crystal & symmetry & system & functional & remark & result \\
\hline
CoPd(11-20) surface & R-3m & 5.4 Å slab & DFT-LDA & - & net spin moment 1.11 Bohr magnetons per atom \\
RuCuAl$_{4}$(100) surface & I422 & 9.0 Å slab & DFT (PBE) & - & surface energy γ 1.59 J m-2 \\
W$_{2}$Mo(110) surface & Cmme & 5.1 Å slab & DFT (PBE) & - & work function 4.24 eV \\
HgZnSnSeS$_{3}$ & P1 & - & DFT (PBEsol) & - & formation enthalpy -0.43 eV atom⁻¹ \\
FeSi-type PtAl(001) surface & - & 7.4 Å slab & PET-OMAD-S (machine-learned potential) & - & surface energy γ 1.55 J m-2 \\
CuInTe$_{2}$ & P-4m2 & free-standing 2D crystal, 5 monolayers & optB88-vdW+U & - & conduction band minimum below the vacuum level 4.54 eV \\
SiGe5N8 & Pm & Al substituting for Ge (site 3 of 5), 1 in 10 & r2SCAN meta-GGA & doubtful: the moment doesn't fit the electron count, so bands are partly filled on this k-mesh & net μ$_{spin}$ per cell 0.590 Bohr magnetons; largest local spin magnetic moment μ$_{spin}$ 0.170 Bohr magnetons \\
PdNiSi4 & R-3m & neutral Pd-on-Ni antisite, 24-atom cell, from the pure elements & SCAN & doubtful: it includes the strain energy of another functional's geometry & energy of formation 0.34 eV \\
Co$_{2}$Pd$_{3}$PtNi$_{2}$ & Amm2 & - & EAM (force field) & - & V/N 13.0 Å³/atom \\
In6PN5 & P31m & (10-10) surface, 10.9 Å film & HSE06 hybrid DFT & - & theoretical lowest direct bandgap 1.185 eV \\
Mg3CdMnZnO6 & Cm & - & DFT (PBEsol) & - & net spin moment 0.41 Bohr magnetons per atom \\
Tl$_{4}$H$_{3}$F & - & free-standing 2D crystal & PET-MAD-S 1.6 (machine-learned potential) & - & formation enthalpy -0.16 eV atom⁻¹ \\
Ga4AlP5 & Imm2 & - & DFT (PBE) & - & speed of sound (longitudinal, polycrystalline) 6.285 km/s; transverse acoustic velocity v$_{T}$ in polycrystalline form 3.702 km/s; θ$_{D}$ from the mean sound velocity 443.8 K \\
RuIr$_{5}$(100) surface & C2/m & 6.6 Å slab & r2SCAN meta-GGA & doubtful & mean density of states in a window of roughly ±0.2 eV centred on E$_{F}$ 1.234 states/eV per atom \\
Ta$_{4}$Nb$_{2}$N$_{3}$ & C2/m & - & rev-vdW-DF2 & - & mean density of states in a window of roughly ±0.4 eV centred on E$_{F}$ 0.400 states/eV per atom \\
niccolite (NiAs) & - & neutral nickel-on-arsenic antisite, Ni-rich limit, 32-atom supercell & DFT (PBE) & - & energy of formation 0.62 eV \\